{"formula": "B2 TlBr", "case": "r2SCAN+rVV10 optimized structure", "experiment": "band gap 2.68 eV (CsCl type)", "xc": "HSE06, changed by as much as spin-orbit coupling changes the semilocal one", "calculated VBM–CBM gap [eV]": 1.70}
{"formula": "cubic ZnTe", "experiment": "band gap 2.25 eV (sphalerite, at Γ)", "xc": "DFT-r2SCAN", "calculated VBM–CBM gap [eV]": 1.77}